| Crystal | Symmetry | Theory | Wigner coherence term as a fraction of the total lattice thermal conductivity at 300 K (r2SCAN, Boltzmann transport) [%] | Average κL at 300 K (BTE, r2SCAN) [W/(m·K)] |
|---|---|---|---|---|
| Ba2InGaO5 | Imma | Boltzmann equation in r2SCAN | 26 | 1.73 |